Computed values

GGA-PBEsol predicts that a random distribution of Ge on the Si sublattice of CoSi2 (space group Fm-3m) (Si-site fraction 9%, overall site fraction 5.8/100) has a shortest Ge–Ge distance of 2.69 angstrom, a smallest separation between any germanium atom and its nearest cobalt neighbour of 2.31 angstrom, a smallest separation between any germanium atom and its nearest silicon neighbour of 2.64 angstrom, a shortest Co–Co distance of 3.68 angstrom, a smallest separation between any cobalt atom and its nearest silicon neighbour of 2.26 angstrom and a shortest Si–Si distance of 2.61 angstrom.

GGA-PBEsol gives a random distribution of Ge on the Si sublattice of WSi2 (space group I4/mmm) (Si-site fraction 18%, overall site fraction 12.2/100) a shortest Ge–Ge distance of 2.65 angstrom, a smallest separation between any germanium atom and its nearest tungsten neighbour of 2.59 angstrom, a smallest separation between any germanium atom and its nearest silicon neighbour of 2.60 angstrom, a shortest W–W distance of 3.17 angstrom, a smallest separation between any tungsten atom and its nearest silicon neighbour of 2.56 angstrom and a shortest Si–Si distance of 2.56 angstrom.

GGA-PBEsol predicts that a random distribution of Ge on the Si sublattice of NiSi (space group Pnma) (Si-site fraction 24%, overall site fraction 12.0/100) has a shortest Ge–Ge distance of 2.74 angstrom, a smallest separation between any germanium atom and its nearest silicon neighbour of 2.68 angstrom, a smallest separation between any germanium atom and its nearest nickel neighbour of 2.30 angstrom, a shortest Si–Si distance of 2.62 angstrom, a smallest separation between any silicon atom and its nearest nickel neighbour of 2.24 angstrom and a shortest Ni–Ni distance of 2.57 angstrom.